Simulation summary

Ga4NAs3 (Cm), at 2.5 GPa by rSCAN → density of states N(E) averaged over approximately EF ± 0.2 eV 0.027 states/eV per atom
GeSe₃ (P2₁/m), -0.8% (001) biaxial strain by vdW-DF-C09 → density of states N(E) averaged over approximately EF ± 0.2 eV 0.081 states/eV per atom
Mn₂NiGa₃ (P4/mmm) by vdW-DF-cx → density of states N(E) averaged over approximately EF ± 0.2 eV 0.476 states/eV per atom, spin polarization around the Fermi energy -20.74 %, largest on-site spin moment 2.278 μB
Ti₂S₃ (R3̄) by GFN1-xTB (tight binding) (remark: doubtful: it relaxed to a cell whose proportions differ from the given one's by over 8%) → density of states N(E) averaged over approximately EF ± 0.2 eV 3.901 states/eV per atom